DFT results

At the transition-state theory on r2SCAN+rVV10 (no better than guessing on published processes) level, the initial uptake of tetrakis(ethylmethylamido)hafnium after the inhibitor butanal (100 Pa; a layer with a one-molecule gap in each cell wherever it stays) on W(110) (clean) vs. a-SiO$_2$ (4.1 OH nm⁻²) (precursor pressure of 10 Pa) (remark: this method missed its lab check on sticking probabilities; first steps on ideal surfaces, not a film's selectivity; one patch of a glass that a learned potential made; the slab has a lower form; this approach missed its lab check on selectivity; uptake on SiO2 may be too high; uptake on W(110) may be too high) shows a log10 of the uptake rate on W(110) over that on SiO2 (150 °C) of -6.6, a log10 of the uptake rate on W(110) over that on SiO2 (250 °C) of -7.5 and a log10 of the uptake rate on W(110) over that on SiO2 (350 °C) of -8.0.